Within r2SCAN meta-GGA, (112̄0) cleavage of Zr (zirconium) (P6₃/mmc, hexagonal) (cut across the 1.62 Å interlayer gap) (remark: r2SCAN probably overstates the clean faces' magnetism) is found to have a rigid decohesion energy at an opening of 0.15 Å of 0.060 J/m2, a rigid decohesion energy at an opening of 0.3 Å of 0.211 J/m2, a rigid decohesion energy at an opening of 0.45 Å of 0.414 J/m2, a rigid decohesion energy at an opening of 0.6 Å of 0.646 J/m2, a rigid decohesion energy at an opening of 0.8 Å of 0.986 J/m2 and a rigid decohesion energy at an opening of 1.05 Å of 1.411 J/m2.
The reaction O-H* + O-SiHMe2* → (O)2SiMe2* + H2 (later ligand exchange; following O-H* + SiH2Me2 → O-SiHMe2* + H2; the grafted Si is bonded to one O of the surface) on OH-covered a-SiO₂ with 4.1 OH nm⁻² (1.45 nm² slab cell) was studied in transition-state theory on rev-vdW-DF2//r2SCAN+rVV10 (remark: r2SCAN+rVV10 missed its lab check on barriers; one patch of a glass that a learned potential made), where its log10[k(100 °C)/s⁻¹] equals -7.6, its log10[k(200 °C)/s⁻¹] equals -3.6, its log10[k(300 °C)/s⁻¹] equals -1.1 and its log10[k(400 °C)/s⁻¹] equals 0.7.
Within r2SCAN meta-GGA, an O atom (bonded to 2 Ga and 1 Zn; 3.68 Å from the defect) at an O vacancy (charge +2; the missing O was bonded to 2 Ga and 1 Zn; nearest metals Ga at 1.9 Å, Zn at 2.0 Å, Ga at 2.7 Å, Ga at 3.3 Å and Zn at 3.4 Å) in amorphous gallium-zinc oxide (1:1 Ga:Zn) (remark: such values missed their lab check; a learned potential made the glass; the sign means little, as η is near 1) is found to have an electric quadrupole coupling constant C_Q of the O-17 nucleus of 4.82 MHz and a η (EFG) of 0.96.
Within PBEsol ΔSCF on r2SCAN geometries, the Ca_Al-Sc_Al associate in AlN (aluminium nitride) (charge -1, atom: Sc with 5 N at 2.00 to 2.89 Å, part of the defect) (remark: such values missed their lab check, which had only other elements) is found to have a Sc 2p XPS chemical shift vs. Sc on the Al site (q = 0) of -0.74 eV.